* hexagonal La2Ga3Al3 (space group P-6m2): r2SCAN σ_abs/V for a small spherical nanoparticle in water at λ = 400–700 nm 13 μm²/μm³, σ_abs/V for a small spherical nanoparticle in water at λ = 700–1350 nm 3.4 μm²/μm³